With r²SCAN, we obtain for Co5Zr4Hf [P4/mmm] (remark: doubtful) a largest spin moment on one atom of 1.470 μB.

Calculations on VK2Br6(001) surface [C2/m] (11.8 Å film) with r2SCAN+D3(BJ)-ATM yield a largest spin moment on one atom of 1.081 μB.